Calculated properties

| Crystal | Space group | System | Theory | Remark | Result |
|---|---|---|---|---|---|
| aqueous cleavage of the Si-O bond of SiF3-OAs(OH)2 (a cluster model of arsenic-doped oxide) by acid hydrolysis with H3O⁺ | - | 3 further explicit waters, etchant at 1 mol/L, associative path | r2SCAN-D4/SMD//B3LYP-D4 | this method missed its lab check; the change with temperature is unreliable; probably too high, as the hydronium must stay beside the bond | log10 k (Eyring, per bond, k in s⁻¹, 80 °C, 1 M etchant) 4.0; log10 k (Eyring, per bond, k in s⁻¹, 160 °C, 1 M etchant) 3.6 |
| amorphous SiO2 (1.4 free OH nm⁻²) | - | one impact of a neutral 50 eV Ar atom, incident at 30° from the normal, on a line that passes 1.84 Å from O 1.0 Å below the top and 1.53 Å from O 2.8 Å below the top, slab at 0 K, depths below the host's highest atom, negative above it | r2SCAN molecular dynamics | one trajectory, not a mean; a learned potential made the glass | potential energy change at 130.6 fs 9.23 eV; potential energy change at 171.1 fs 8.61 eV |
| Pt (platinum) | Fm-3m | γ-line for a rigid shift of 1/6[11-2] on the (111) plane, under 2% compressive biaxial strain in the plane | RPBE on r2SCAN geometries | not checked against measurements; the energy rises all the way to the end | γus (normal relaxation only) 207 mJ/m² |
| bilayer of α-In2Se3-type In2S3 (fourfold side up) on α-In2Se3-type In2S3 (fourfold side down) sliding from AbBcA BcAaB to AbBcA CaBbC stacking | - | sites lettered from the bottom, anions in capitals | rev-vdW-DF2 | not checked against measurements | lattice const. (fixed to the 1L value) 3.891 Å |
| aqueous-phase [Ga(C3H5NO2S)(H2O)3]+ | - | octahedral, singlet, ligand bound by 1 amine N, 1 carboxyl O and 1 thiol S; ligand, in any protonation state: L-cysteinate | ωB97M-V/SMD//B3LYP-D4 with no outer waters | - | HOMO eigenvalue -8.669 eV; energy of the lowest unoccupied molecular orbital (which may be diffuse) 0.353 eV; continuum solvation energy -434.9 kJ mol⁻¹; dipole moment about the center of mass 19.83 D |
| H-adatom-decorated Ti_W in isolated 1L 2H-WS2 | - | - | r2SCAN+rVV10 + spin-orbit coupling | depends on the cell's size; the same atoms are lower as another defect; such values missed their lab check | (+/0) CTL above the VBM -0.29 eV; donor ionization energy (+/0) 2.00 eV; (+1/0) charge transition level relative to the vacuum level -6.01 eV |
| clean (110) surface of GaSb | - | reaction As (adatom) + Sb (top layer) → As (top layer) + Sb (adatom) (an adatom's exchange into the top layer), 1.58 nm² cell | transition-state theory on HSE06-D3(BJ)//r2SCAN+rVV10 | not checked against measurements; a lower path may exist | log10(k/s⁻¹) at 400 °C 6.9; log10(k/s⁻¹) at 550 °C 7.9; log10(k/s⁻¹) at 700 °C 8.5 |
| amorphous InGaZnO4 generated with a cooling rate of 270 K/ps | - | O atom (bonded to 1 In, 1 Ga and 1 Zn; 2.71 Å from the defect) at an O vacancy holding two H (charge 0; as two H on metals; the missing O was bonded to 3 Zn; nearest metals Zn at 1.6 Å, Zn at 2.1 Å, Zn at 2.3 Å, Zn at 3.1 Å and In at 3.7 Å) | LAK on r2SCAN geometries | such values missed their lab check; a learned potential made the glass | electric quadrupole coupling constant C_Q of the O-17 nucleus 3.34 MHz |
| bare W(110) | - | reaction WCl5 → WCl4* + Cl* at a full inhibitor layer of acetic acid (bound by AcOH → C2H3O2* + ½ H2; 7.4 per nm²), 1.48 nm² cell | r2SCAN+rVV10 | not checked against measurements; from a constrained structure, not a true saddle; the adsorbed precursor is ionized, so this holds only at about one per cell | activation energy from the adsorbed state 5.33 eV |
| N solute at the bcc Mo Σ3 (110) twist boundary | - | 1.19 solute atoms per nm² | RPBE | the same calculation in r2SCAN missed its lab check | energy change on moving the solute from its most stable bulk Mo site to the most stable segregation site (negative if bound) -1.26 eV |
| gas-phase reaction Ru(CO)4(thf) → Ru(CO)3(thf) + CO | - | thf: tetrahydrofuran | a collision-limit estimate on CCSD(T)//PBE0-D3(BJ) | not checked against measurements | log10 of an upper bound on the high-pressure rate constant in s⁻¹ at 200 °C 7.6; log10 of an upper bound on the high-pressure rate constant in s⁻¹ at 300 °C 9.4; log10 of an upper bound on the high-pressure rate constant in s⁻¹ at 400 °C 10.6 |
| monoclinic zirconia | - | C atom occupying an O lattice site adjacent to the H interstitial, charge +3, at a 3-fold site of O, C1 symmetry, local vibrational mode: the 5th highest of 5, mainly a stretch of O-C | r²SCAN | - | fractional contribution of the defect's carbon atom to the kinetic energy of the mode 0.59; fraction of the mode's kinetic energy on one O atom 1.46 Å from the defect C atom 0.29; fractional contribution of the defect's hydrogen atom to the kinetic energy of the mode 0.06 |
| Rh/1H-MoS2 free-standing monolayer with a four-S vacancy cluster made of two adjacent empty columns (one Rh atom) | - | where it lands | r2SCAN+rVV10 | this method missed its lab check | atom-to-midplane distance of the sheet 1.88 Å |
| added hydrogen atom in amorphous Ti37Al27C36 | - | mean over cells, without zero-point energy | PBEsol on rescaled r2SCAN geometries | not checked against measurements; a learned potential made the glass | incorporation energy per atom at the most stable site (H2 gas reference) -0.55 eV |
| an isolated pair of neutral Li and Ti atoms | - | lowest electronic state found, relative to the separate atoms | scalar-relativistic Hartree-Fock | not checked against measurements | energy relative to the separated atoms at R = 1.3 Å 7.381 eV; energy relative to the separated atoms at R = 1.4 Å 5.619 eV; energy relative to the separated atoms at R = 1.5 Å 4.451 eV; energy relative to the separated atoms at R = 1.6 Å 3.625 eV; energy relative to the separated atoms at R = 1.8 Å 2.476 eV; energy relative to the separated atoms at R = 2 Å 1.593 eV |
| the reaction SiHF* → SiH* + F* on Si-terminated CoSi2(111) | - | - | harmonic transition-state theory on rev-vdW-DF2 | this method missed its lab check on barriers | log10(kf/s⁻¹) at 200 °C 2.4; log10(kf/s⁻¹) at 300 °C 4.2; log10(kf/s⁻¹) at 400 °C 5.4; log10 kb (s⁻¹ per site, unit coverages) at 300 °C 6.2 |
| amorphous HfO2 film surface with an areal OH density of 6.7/nm² | - | reaction Hf(NMe2)4 → HfC8H24N4(H)* (in which the surface's O-H bond parts, with what it took from the surface in brackets; Hf(NMe2)4 = tetrakis(dimethylamido)hafnium) at a full inhibitor layer of pivalic acid (bound by tBuCOOH + OH* → C5H9O2* + H2O; 3.3 per nm²), 1.19 nm² cell | ωB97M-V//r2SCAN+rVV10 | not checked against measurements; a product has no bond to the surface, and might desorb; one patch of a glass that a learned potential made | reaction energy before product desorption, relative to the separated reactants 0.33 eV |
| SiH2I adsorbed on C54-TiSi2(111) with Si termination | - | - | r2SCAN+rVV10//rev-vdW-DF2 | the same calculation in rev-vdW-DF2 missed its lab check | formation energy E_f with respect to gaseous SiH4, HI and H2 -1.47 eV |
| clean W(110) vs. a-Si3N4 bearing 4.3 NH2/nm² and 4.3 NH/nm² | - | initial uptake of Mo(CO)6 after the inhibitor butanal (100 Pa; a full layer wherever it stays), precursor at 10 Pa | transition-state theory on rev-vdW-DF2//r2SCAN+rVV10 (no better than guessing on published processes) | this method missed its lab check on sticking probabilities; first steps on ideal surfaces, not a film's selectivity; one patch of a glass that a learned potential made; the slab has a lower form; this approach missed its lab check on selectivity; uptake on W(110) is rough | log10 uptake rate on W(110) minus log10 uptake rate on Si3N4 at 150 °C -6.7; log10 uptake rate on W(110) minus log10 uptake rate on Si3N4 at 250 °C -6.0 |
| Ge (germanium) | Fd-3m | Li in an interstitial site at the intrinsic (111) stacking fault, charge +1, relative to its lowest site in the bulk | HSE06 on r2SCAN geometries (VASP) | not checked against measurements; the reference site may not be converged | site energy at 1.6 Å from the fault center with 6 Ge neighbors -0.100 eV |
| interstitial H in amorphous In-Ga-Zn-O with an In:Ga:Zn atomic ratio of 5:1:6 | - | mean over O sites bonded to 4 In | r²SCAN | a learned potential made the glass; not checked against measurements | relative energy with respect to the average oxygen site, charge +1 0.09 eV |
| the gas-phase dissociative ionization e⁻ + Ru(CO)4(CNMe) → Ru(CO)3(CNMe) + CO⁺ + 2 e⁻ | - | CNMe: methyl isocyanide | PBE0-D3(BJ)//ωB97X-D3(BJ) | not checked against measurements | thermochemical threshold at 0 K 15.42 eV |
| neutral Al atom interacting with a neutral Hf atom in vacuum | - | lowest electronic state found, spin-unrestricted | scalar-relativistic r2SCAN | - | net number of unpaired spins at a separation of 0.6 Å 3; net number of unpaired spins at a separation of 0.7 Å 1; net number of unpaired spins at a separation of 0.8 Å 1; net number of unpaired spins at a separation of 0.9 Å 3; net number of unpaired spins at a separation of 1 Å 5; net number of unpaired spins at a separation of 1.1 Å 5 |
| hcp Ru(0001) / about 10 Å of melt-quenched TaN / fcc Cu(111) junction | - | the lowest in energy of 3 small samples, listed from the bottom up, matched at 12:13 surface cells, strained by up to 1.4%, each crystal's close-packed rows turned from the last one's by 16° | GGA-PBEsol | the same calculation in r2SCAN missed its lab check; a learned potential made the glass | rigid-separation work at the weakest cleavage plane 2.92 J/m^2; work of separation after relaxation at the weakest rigid cleavage plane 2.44 J/m^2; rigid W_sep between the lower Ru and the TaN 5.85 J/m^2; rigid work of separation between the TaN and the upper Cu 2.92 J/m^2 |
| In substituting for one Ti atom at a depth of 1.3 Å in Al-terminated Al3Ti(110) | - | In relaxes off the site | rev-vdW-DF2 | this method missed its lab check on pure metals; not fully relaxed | substitution energy E_sub with InH3 gas minus 3/2 H2 as the In reservoir and solid Ti as the Ti reservoir -0.47 eV; segregation energy relative to the equivalent site 4.0 Å below the surface (negative if this site is favored) -0.51 eV |
| Cl⁻ + Rh(CO)3⁺ ion-pair channel of gas-phase RhCl(CO)3 under electron impact | - | - | B2GP-PLYP-D3(BJ)//ωB97X-D3(BJ) | not checked against measurements | thermochemical threshold at 0 K 7.70 eV |
| silylation channel of the gas-phase Rh(CH2CHCH2)3 + SiHCl3 reaction leading to Rh(CH2CHCH2)2(SiCl3) + CH3CHCH2 | - | - | transition-state theory with Eckart tunneling on ωB97M-V//ωB97X-D3(BJ) | not checked against measurements | log10 rate constant (cm3 molecule-1 s-1, 100 °C, high-P limit) -19.1; log10 rate constant (cm3 molecule-1 s-1, 200 °C, high-P limit) -18.3; log10 rate constant (cm3 molecule-1 s-1, 300 °C, high-P limit) -17.7; log10 rate constant (cm3 molecule-1 s-1, 400 °C, high-P limit) -17.4 |
| zinc blende Zn0.67Mg0.33O with uncompensated vacancies on 6.25% of the O sites | - | stress-free, one quasi-random Zn32Mg16O45 cell | r2SCAN+rVV10 | the same calculation in HSE06 missed its lab check | computed Eg (counting any defect levels) 2.0 eV |
| non-crystalline Ga2O3 | - | O atom (bonded to 3 Ga at 1.85 to 1.90 Å) (the higher in coupling of 2 such), defect-free, quenched sample 1 | LAK on r2SCAN geometries | such values missed their lab check; a learned potential made the glass | electric quadrupole coupling constant C_Q of the O-17 nucleus 5.05 MHz |
| amorphous In-Zn oxide (In:Zn = 1:2) | - | O atom (bonded to 2 In and 2 Zn; 3.19 Å from the defect) at an O vacancy (charge +2; the missing O was bonded to 2 In and 2 Zn; nearest metals In at 2.2 Å, Zn at 2.3 Å, Zn at 2.4 Å, In at 2.6 Å and Zn at 3.4 Å) | r²SCAN | not checked against measurements; a learned potential made the glass; includes a lasting rearrangement of the glass; without the cell's charged background, about 0.2 eV higher per unit of positive charge; with the core hole its sign may differ | initial-state O 1s core-level shift (CLS) from the mean O binding energy in the defect-free film 0.52 eV; initial-state O 1s core-level binding energy shift relative to the same atom in the defect-free structure 0.17 eV |
| GeCl2(C2H4) → GeCl2 + C2H4 (gas phase) | - | - | r2SCAN-D4//ωB97X-D3(BJ) | not checked against measurements | D_0 0.29 eV |
| InP (indium phosphide) | - | B atom occupying an In lattice site, in its lowest form at each charge | r²SCAN | - | triply degenerate eigenvalue of the elastic dipole tensor (q = 0, > 0 for dilatation of the crystal) -15.9 eV |